Rh(111) on Li2SiO3(100) (lithium metasilicate structure); r²SCAN+rVV10 (remark: this method failed a lab check: a work of adhesion's change between two substrates); work of separation: 0.57 J m⁻²; work of adhesion (capped at twice the metal surface energy): 0.57 J m⁻²; θc: 142 °
monolayer PtO₂ stacked on monolayer In2Se3-tet; r²SCAN+rVV10 with HSE06 band edges (remark: this method failed a lab check: barrier for holes); valence band offset (In₂Se₃-tet relative to PtO₂): 2.563 eV
CdTe/CdMgTe (Cd content 62.5%) heterostructure on a (001) CdTe substrate; HSE06 with spin–orbit coupling; conduction band offset (Cd₀.₆₂₅Mg₀.₃₇₅Te relative to CdTe): 0.337 eV; valence band offset (CdTe relative to Cd₀.₆₂₅Mg₀.₃₇₅Te): 0.227 eV; calculated energy gap of CdTe: 1.266 eV; calculated energy gap of Cd₀.₆₂₅Mg₀.₃₇₅Te: 1.831 eV
TaSi₂/AlN(101̄0) Schottky contact; r²SCAN; interfacial energy per unit area (γ_int): 2.63 J m⁻²
Ni2Ga3 on AlN(0001); r²SCAN with HSE06 band edges (remark: this method failed its lab check); electron Schottky barrier: 2.44 eV; hole Schottky barrier: 3.17 eV
BaF₂(110)–Ru(0001) interface; r²SCAN+rVV10 with HSE06 band edges; electron Schottky barrier: 3.47 eV
crystalline CdNb/a-ZrO₂, with 2 interfacial O atoms per nm²; r²SCAN (remark: a learned potential made the glass; this method failed its lab check); Φm,eff: 4.024 eV
In₄Se₃(010)/Ag₂ZnSiS₄(010) heterojunction; r²SCAN+rVV10 with HSE06 band edges; valence band offset (In₄Se₃ relative to Ag₂ZnSiS₄): 1.32 eV; conduction band offset (In₄Se₃ relative to Ag₂ZnSiS₄): -1.04 eV
MoO₃(100) on top of FeSe₂(101); r²SCAN+rVV10; work of separation: 0.35 J m⁻²; shortest nearest-neighbour distance across the interface: 2.89 angstrom; interfacial dipole shift: 2.00 eV
MgAg(110)/CaTiSiO₅(100); r²SCAN+rVV10 with HSE06 band edges (remark: this method failed a lab check: a barrier's change between two metals on one substrate); electron Schottky barrier: 0.39 eV; hole Schottky barrier: 4.35 eV
Ta₃B₂(111)/MnO₂(100); r²SCAN+rVV10 with HSE06 band edges (remark: this method failed a lab check: a barrier's change between two metals on one substrate); electron Schottky barrier: 0.17 eV; hole Schottky barrier: 1.60 eV
NiSi(111) on top of Ni₃P(100); r²SCAN+rVV10; work of separation: 3.33 J m⁻²; shortest nearest-neighbour distance across the interface: 2.08 angstrom; work function of NiSi minus that of Ni₃P: -0.31 eV